Be2CaAs2(11-20) slab [P-3m1], 7.6 Å film
functional: HSE06 hybrid DFT
IP: 4.43 eV

α-SnO, neutral vacant O site (VO), 32-atom cell, O-rich
functional: MACE-MPA-0 (machine-learned potential)
remark: doubtful: it includes the strain energy of another functional's geometry
defect formation enthalpy ΔHf: 3.80 eV

Ga5P2As2Sb [I-4m2]
functional: DFT (PBEsol)
bulk modulus B: 71 GPa

rhombohedral BiAlO3 [R3c], (11-20) surface, 10.7 Å film
functional: HSE06@PBE
theoretical minimum direct band gap: 3.416 eV

Ba3GaN3, (0001) film, about 8 Å thick (on the ordered crystal's own axes), with Al for the outermost Ga
functional: DFT (PBE)
IP: 2.88 eV

Bi3SbTe6 [Pm]
functional: SevenNet-0+D3(BJ) (machine-learned potential)
V/N: 33.0 Å^3/atom

W2AlN [P63/mmc], C substituting for N, 1 in 8
functional: r2SCAN meta-GGA
remark: doubtful: it includes the strain energy of another functional's geometry
substitution energy: 0.58 eV

NiCoSi4 [Imma], neutral antisite Co on the Ni sublattice (CoNi) (site 1 of 2), 24-atom cell
functional: DFT (PBE)
average outward movement of the atoms coordinating the defect site: -0.027 Å
largest displacement of a host atom: 0.028 Å

NaSrP [P-62m]
functional: SevenNet-0 (machine-learned potential)
formation enthalpy: -0.79 eV atom⁻¹

tetragonal HfO2(100) slab, 3.6 Å film
functional: DFT (PBEsol)
E_vac − E_CBM: 2.34 eV
experiment: HfO2 (phase not stated): electron affinity = 2.7 eV

ZnHg3CdMgTe6 [P1]
functional: SevenNet-l3i5 (machine-learned potential)
bulk modulus B: 36 GPa

GeSi2 [P-3m1], under +1% of biaxial strain in the (0001) plane ({111} on the underlying cubic axes)
functional: DFT (PBEsol)
a: 3.934 Å
c lattice constant: 9.474 Å

Ba3Ge2 [P43212], (100) surface, 12.5 Å film
functional: r2SCAN meta-GGA
remark: doubtful: it includes the strain energy of another functional's geometry
surface energy per unit area: 0.61 J/m^2

GeBiSbTe4 [R3m], two-dimensional structure, 1 layer
functional: vdW-DF-C09
remark: doubtful
E_vac − E_CBM: 4.21 eV

PdTe2(001) slab [Pa-3], 13.5 Å film
functional: DFT (PBEsol)
remark: doubtful: the k-mesh, or the interpolation on it, may be too coarse
electron work function: 4.64 eV

Ta2Nb4AsP5 [Cm], neutral P vacancy (site 4 of 5), 36-atom cell, from the pure elements
functional: SevenNet-l3i5 (machine-learned potential)
defect formation enthalpy ΔHf: 3.31 eV